formula, system, theory, remark, lattice thermal conductivity at 200 K [W/(m K)], lattice thermal conductivity at 400 K [W/(m K)], lattice thermal conductivity at 600 K [W/(m K)]
4H-silicon carbide, "Ti_C, 4H polytype, C(h) site, +1 charge state, 1 unpaired electron, off-site Ti akin to an interstitial adjacent to a vacancy, 1×10^20 cm⁻³ defects, no phonon–carrier scattering, directional average", HSE06 (partly with r2SCAN force constants) + T-matrix and Boltzmann transport, "the same calculation in r2SCAN missed its lab check on dopants that give free carriers; the defect's scattering is probably a little low; leaves out scattering by the defect's spin or reorientation; from a small supercell, whose images affect the defect strongly", 288, 126, 86.9